Simulation summary

Pt3Al (Pm-3m) / PBE / bulk modulus 226 GPa
CrPtO2 (C2/m), (010) in-plane biaxial strain of -2% / PBEsol / net spin moment 0.0 μB/atom
HgZnSeTe (R3m) / PBE (remark: without LO-TO splitting) / maximum zone-center phonon frequency (no LO-TO splitting) 193 cm^-1
LaTiPb (P63/mmc) / PBE / volume per atom 26 Å^3/atom